Calculated properties

crystal	symmetry	system	functional	remark	ΔE_sub [eV]
indium monoselenide (InSe)	Pnnm, no. 58	Cd at the In position (Cd_In), 1 in 16	PBEsol	-	0.68
cadmium thioaluminate (CdAl2S4)	I41/amd, no. 141	Bi at the Cd position (Bi_Cd), 1 in 4	vdW-DF2	doubtful: it includes the strain energy of another functional's geometry	2.89
Ge2Si	P21/m	As substituting for Si, 1 in 8	rVV10	doubtful: it includes the strain energy of another functional's geometry	0.26
GaAlInP3	P3m1, no. 156	Mg at the Al position (Mg_Al), 1 in 4	SevenNet-l3i5 (machine-learned potential)	-	0.44